| Compound | Symmetry | Case | Theory | Result |
|---|---|---|---|---|
| BaBPO5 | P3121 | (11-20) surface, ending in 2 O over BaP, 2 O and 2 B, from the bulk band edges | r2SCAN | CBM depth below vacuum 0.6 eV |
| Li4UO5 | I4/m | interstitial Li | HSE06 | charge-state transition level (+/0) referenced to the VBM 3.32 eV; charge-state transition level (+/0) under the CBM 0.71 eV |
| alpha-strontium diphosphate | - | (011)-oriented surface, top layer Sr, then O, from the bulk band edges | r2SCAN | ionisation energy 5.4 eV |
| ordered SiSe0.5S1.5 | Cm | Ni substituting for Si | HSE06 | charge-state transition level (0/-) referenced to the VBM 1.27 eV; charge-state transition level (0/-) under the CBM 2.22 eV; charge-state transition level (-/2-) referenced to the VBM 2.34 eV; charge-state transition level (-/2-) under the CBM 1.15 eV |